Computed values

According to PBE0-D3(BJ)//ωB97X-D3(BJ), gaseous As(vinyl) (name: vinylarsenic) (remark: the singlet is spin-contaminated, so the true gap is probably about twice this) has a ΔE(triplet → singlet) excluding zero-point energy of 0.30 eV. At the ωB97M-V//ωB97X-D3(BJ) level, gaseous IrOI2⁻ (triplet, anion of: diiodooxoiridium) (remark: the singlet is spin-contaminated, so the true gap is probably about twice this) shows a ΔE(triplet → singlet) excluding zero-point energy of 0.25 eV. According to PBE0-D3(BJ)//ωB97X-D3(BJ), gaseous RhO⁻ (triplet, anion of: rhodium monoxide) (remark: the singlet is spin-contaminated, so the true gap is probably about twice this) has a ΔE(triplet → singlet) excluding zero-point energy of 0.31 eV. According to ωB97M-V//ωB97X-D3(BJ), gaseous Te(SiMe3)⁺ (triplet, cation of: (trimethylsilyl)tellurium) (remark: the singlet is spin-contaminated, so the true gap is probably about twice this) has a ΔE(triplet → singlet) excluding zero-point energy of 0.32 eV. According to B2GP-PLYP-D3(BJ)//ωB97X-D3(BJ), gaseous MoO(OH)2 (name: dihydroxooxomolybdenum) (remark: the singlet is spin-contaminated, so the true gap may differ much; a ground state's spin is unsure) has a ΔE(triplet → singlet) excluding zero-point energy of 0.12 eV. According to r2SCAN-D4//ωB97X-D3(BJ), gaseous Mo(CO)(NO)⁺ (triplet, cation of: carbonyl(nitrosyl)molybdenum) (remark: the singlet is spin-contaminated, so the true gap may differ much) has a ΔE(triplet → singlet) excluding zero-point energy of 0.05 eV. At the ωB97M-V//ωB97X-D3(BJ) level, gaseous CuF2⁺ (triplet, cation of: copper difluoride) (remark: the singlet is spin-contaminated, so the true gap is probably about twice this; a ground state's spin is unsure) shows a ΔE(triplet → singlet) excluding zero-point energy of 0.21 eV. At the ωB97M-V//ωB97X-D3(BJ) level, gaseous RhCp(thf) (name: (cyclopentadienyl)(tetrahydrofuran)rhodium) (remark: the singlet is spin-contaminated, so the true gap is probably about twice this) shows a ΔE(triplet → singlet) excluding zero-point energy of 0.24 eV.